At the r2SCAN on HSE06 geometries level, the point defect Ni_C in cubic diamond (C) (charge 0, spin 1, about C3v symmetry, nucleus: C with 3 C at 1.51 Å and 1 Ni at 1.77 Å, 1.77 Å from the atom with the most spin) (remark: in a test radical the isotropic part was over 25% off the all-electron value) shows an isotropic ¹³C hyperfine coupling a of -9.20 MHz and an axial ¹³C hyperfine coupling b (A∥ = a + 2b) of -1.61 MHz. At the r²SCAN level, the N_O–V_Zn complex in ZnO (defect charge +1, C1 point symmetry) (remark: the defect's name may not fit its relaxed structure) shows a bond length N-O (at the defect) of 1.241 Å and a net spin moment of 2 μB. According to DD-PBE0, H_i in a-In-W-O (In:W = 14:1) (simulation cell of 156 atoms, sample ID 2, Fermi level at the conduction band bottom, energies vs. ½H2) (remark: a learned potential made the glass; not checked against measurements; includes a lasting rearrangement of the glass) has a formation energy at the most stable site (charge -1, as a hydroxyl beside two trapped electrons) of -0.14 eV. According to rev-vdW-DF2, SiH4 adsorbed on Mo(110) precovered with 1.7 acac per nm² (1.75 nm² cell, acac: acetylacetonate) (remark: the layer rearranges into a higher form than its reference, and a lower one may exist; an adsorbed state may be short-lived; it may split as it lands; the search may have missed a lower arrangement of the layer) has a shortest bond from adsorbate Si to surface Mo of 2.50 Å, a shortest bond from adsorbate H to surface Mo of 1.82 Å and a longest Si-H bond length within the adsorbate of 1.77 Å. According to r²SCAN, an O atom (bonded to 1 In and 2 Ga; 3.26 Å from the defect) at an O vacancy holding two H (charge +2; as one H on metal and a hydroxyl; the missing O was bonded to 1 In and 2 Ga; nearest metals Ga at 1.8 Å, Ga at 1.9 Å, In at 2.5 Å, Ga at 3.2 Å and Ga at 3.6 Å) in amorphous In-Ga oxide (In:Ga = 1:5) (remark: such values missed their lab check; a learned potential made the glass; the sign means little, as η is near 1) has a quadrupole coupling C_Q of ¹⁷O of 4.13 MHz and a field-gradient asymmetry η of 0.90. At the r2SCAN-D4/SMD//B3LYP-D4 level, the reaction of the F⁻ anion with Zr(OH)3–OZr(OH)3 (model compound for ZrO2) that cleaves the Zr–O linkage in water (explicit solvation by 4 further H2O, 1 mol dm⁻³ etchant, mechanism in which the metal first coordinates the new ligand) (remark: this method missed its lab check; includes the metal's uptake of water; the metal may hold too few waters; forms with a further bridge, which can be much lower, were left out) shows a Gibbs energy of the reactant complex relative to the separated reactants (25 °C) of -72.8 kJ/mol, a Gibbs energy of the first transition state relative to the separated reactants (Zr-F forms, 25 °C) of -46.8 kJ/mol, a Gibbs energy of the intermediate relative to the separated reactants (with the bond whole and a new group other than water on the metal, 25 °C) of -110.8 kJ/mol, a Gibbs energy of the second transition state relative to the separated reactants (Zr-O breaks, 25 °C) of -66.1 kJ/mol and a Gibbs energy of the product complex relative to the separated reactants (25 °C) of -93.8 kJ/mol. According to HSE06 on r2SCAN geometries, a Ga atom (bonded to 5 O; 3.51 Å from the defect) at an O vacancy (charge +2; the missing O was bonded to 1 In, 1 Ga and 1 Zn; nearest metals Zn at 1.7 Å, Ga at 1.9 Å, In at 2.3 Å, Ga at 3.5 Å and Ga at 3.8 Å) in a-In–Ga–Zn–O with cation ratio In:Ga:Zn = 2:3:1 (remark: such values missed their lab check; a learned potential made the glass) has a quadrupole coupling C_Q of ⁷¹Ga of 13.0 MHz. According to HSE06 ΔSCF on r2SCAN+rVV10 geometries, a surface S atom (bonded to Ge, and to Mo of the adsorbate; 0.1 Å above the adsorbate-free surface's top heavy atom) beside the adsorbed product of the step S-H* + MoO2Cl2 → S-MoO2Cl* + HCl on SH/H-terminated Ge(100)-(2×1) (one of each per dimer, all SH on the same side of the dimer row) (at a coverage of 0.78/nm²) (remark: its lab check passed, but had no case like this; the product may have lower forms; less sure, as electrons probably drifted into a level that the hole pulls down) has a core-level S 2p3/2 binding energy (from the vacuum level of the adsorbate-free surface, calibrated to one measured line) of 167.12 eV. At the HSE level, substitutional carbon (C_O) with additional hydrogen near the a-Al2O3/a-InGa3Zn2O8 heterointerface (z = 1.0 Å into amorphous InGa3Zn2O8, with z = 0 at interface 1) (remark: one site in one model; the passivant doesn't stay bonded at the defect; its depth differs with its charge) shows a net spin moment (charge state +2) of 1 μB and a largest Hirshfeld spin of one atom, on C (charge state +2) of 0.49 μB. At the PBEsol on r2SCAN geometries level, Hf migration by the vacancy mechanism in Ti2CN (I41/amd) (an ordered alloy, on Ti's site, paired with a vacancy of Ti) (remark: not checked against measurements) shows a solute-vacancy binding energy (positive if they attract) of 0.15 eV. According to r²SCAN, heavily doped BP (F-43m) with 1.56% substitution of B by Sn ([Sn] = 6.7×10²⁰ cm⁻³) (regular array of uncharged dopant atoms, r2SCAN-optimized cell of the undoped host, site point group -43m) (remark: not checked against measurements) has a mean nearest-neighbor distance of Sn of 2.321 Å, a displacement of Sn from the lattice site of 0.00 Å and a mean nearest-neighbor distance of the replaced atom in the undoped host of 1.964 Å. At the r2SCAN+rVV10 level, the band of the umbrella of CH3 bonded to N (mixed with the antisymmetric deformation of CH3 bonded to Si; 2 modes per cell) at the reacting site after the step SiMe3* → SiMe2* + Me* (earlier: SiMe3(NMe2) dissociates at its bond to NMe2) on uncovered (0001) face of ruthenium (computational cell 1.0 nm² in area) (remark: such values missed their lab check in r2SCAN+rVV10; the product may have lower forms) shows a harmonic wavenumber of the band's lowest mode of 1424 cm-1 and a harmonic wavenumber of the band's highest mode of 1446 cm-1.